{"formula": "monoclinic HfO2", "sg": "#14", "case": "complex formed by an O vacancy and In incorporated on the Hf sublattice, charge -2, spin 1/2, on the O site with 3 Hf at a mean 2.08 Å, about C1 symmetry, nucleus: Hf with 6 O at 2.10 to 2.24 Å, with the most spin", "xc": "r2SCAN on HSE06 geometries", "remark": "hardly checked against measurements for such a metal; the orbital term is left out, and may be large; the isotropic part lacks core polarization", "isotropic hyperfine coupling constant of ¹⁷⁷Hf [MHz]": -25.8, "b(¹⁷⁷Hf) in A∥ = a + 2b [MHz]": 7.31}